Calculated properties

VRh₃ [Pm3̄m, No. 221], +1.6% (001) biaxial strain by r²SCAN => theoretical band gap 0.00 eV
Ni₂AgCu₆Sn₃ [Imm2, No. 44], at 5 GPa by r²SCAN => cell length a 3.855 Å, unit cell dimension b 3.858 Å, c-axis lattice parameter 22.10 Å, crystal density 9.724 g/cm^3, average distance from each atom to its closest neighbor 2.636 Å, shortest Ag–neighbor distance in the first coordination shell 2.725 Å
Ag3Cu5 [P2/m], +3% biaxial strain in the (001) plane by LDA => theoretical band gap 0.00 eV
Sn₅SSe₃Te [R3m, No. 160], at 1 GPa by CHGNet 0.3.0 (machine-learned potential) => volume per atom 27.5 Å³/atom
Pb₂SnNb₃O₉ [Cmmm, No. 65] by PBEsol+DMFT => largest lasting magnetic moment of any d shell in the paramagnetic regime 0.200 Bohr magnetons, largest instantaneous d-electron local moment 1.486 Bohr magnetons, quasiparticle mass renormalisation 1.181
NaGaS₂ [I4̄2d, No. 122] by r²SCAN => electron effective mass m* 0.31 m₀
BeCdSiO₄ [I4̄, No. 82], using the BeCdGeO₄ cell parameters by HSE06 => incompressibility 96 GPa
Bi2Ge3S3Te3 [R3m] by MS1 => electronic DOS in a window of about ±0.4 eV centered on the Fermi energy 0.261 states/eV per atom